Task: estimate the r2SCAN meta-GGA result for Sb_As at the Ga core of the perfect 60° dislocation in cubic gallium arsenide (GaAs) (F-43m, cubic) (Burgers vector 1/2⟨110⟩, line along ⟨110⟩, glide plane (111), core structure: glide set, with a 5/7 ring and a single period, one defect per 16.0 Å of line).
Answer: distance from Sb to its nearest atom (at the core, charge 0) 2.61 Å, Löwdin charge of Sb (at the core, charge 0) 0.19 e, distance of its best site from the core's centre (charge 0) 3.3 Å and excess Voronoi volume of its best site in the clean core (charge 0) 15.2 %